Calculated properties

With r²SCAN+U, we obtain for Be3Mn4Ge3O12S in P-43n a bulk modulus B0 of 111 GPa. Calculations on Rh2IrAl8 in Cm, #8 with DFT (r2SCAN) yield a mean imaginary part of the interband dielectric function from 800 to 2500 nm of 33.